Within DD-RSH-CAM, Mg at the Sc position in Sc₂(SeO₃)₃ (#176) (remark: further charges may be stable) is found to have a transition level ε(0/1-) measured from the VBM of 2.09 eV and a transition level ε(0/1-) measured down from the CBM of 5.91 eV.